a-Al2O3/a-In3GaZn2O8 stack, O atom (bonded to 2 Al at 1.72 to 1.73 Å and 1 In at 2.24 Å; 2.9 Å from the defect's centre; 0.6 Å into the amorphous In3GaZn2O8 from the interface) at an O vacancy (charge 0; 1.2 Å into the amorphous Al2O3 from the interface) in a stack / HSE06 hybrid DFT (remark: one small model of the interface) / ground-state IAO charge of O: -0.90 e